1. CaScHf3N5 (C2/m, No. 12), (11-2) face: PBEsol surface energy 1.4 J/m2
2. Ni7Ti9O24 (P1, No. 1): r2SCAN+U (remark: the magnetic order is undecided) net moment 0.1 μB/atom
3. Hf10Ta2Be4CdSi8Te4 (C2/m, No. 12): r2SCAN+rVV10 mean surface energy of the equilibrium shape 0.52 J/m², share of the equilibrium shape on its main form of face 76 %, flatness of the equilibrium shape 6.93, elongation of the equilibrium shape 1, sphericity of the equilibrium shape 0.53, formation energy of a 5 nm particle -0.583 eV per atom
4. Mo5Re (P21/m, No. 11): r2SCAN bulk modulus 289 GPa